We ran LAK on the V-Mo-Al compound V₄MoAl [P4/mmm] and found that its density of states within about 0.4 eV of the Fermi level is 0.900 states/eV per atom. We ran TM on a neutral vacancy on the Pt sublattice (site 2 of 7) in Co-Pt compound Co₃Pt₁₃ [Amm2] (32-atom cell) and found that its density of states within about 0.4 eV of the Fermi level is 1.161 states/eV per atom, its spin polarisation near the Fermi level is -25.13 %, its net spin moment of the cell is 19.61 μB and its largest spin moment on one atom is 2.209 μB. When a neutral vacancy on the Sc sublattice (14-fold site) in Mg-Sc compound Mg₅Sc₃ [Cmmm] (32-atom cell) is calculated with LDA, the density of states within about 0.4 eV of the Fermi level is 0.880 states/eV per atom. When a neutral Sb vacancy in Ag6SnSb [P4/mmm] (32-atom cell) is calculated with HISS, the density of states within about 0.4 eV of the Fermi level is 0.236 states/eV per atom. When the neutral Zn self-interstitial in Ti-Ir-Zn compound Ti₃Ir₂Zn₃ [P6̄2m] (24-atom cell) is calculated with rev-vdW-DF2, the density of states within about 0.4 eV of the Fermi level is 0.578 states/eV per atom. When a neutral Mg-on-Sc antisite in magnesium scandium indium nitride (MgSc₂InN) [P4/mmm] (30-atom cell) is calculated with HSE12s, the density of states within about 0.4 eV of the Fermi level is 0.182 states/eV per atom. We ran r²SCAN+rVV10 on Pd substituting for As in famatinite-type Cu₃AsSe₄ (1 in 4) and found that its density of states within about 0.4 eV of the Fermi level is 0.425 states/eV per atom. When the Sr-Cu compound SrCu₃ [R3̄m] is calculated with mBEEF, the density of states within about 0.4 eV of the Fermi level is 0.375 states/eV per atom.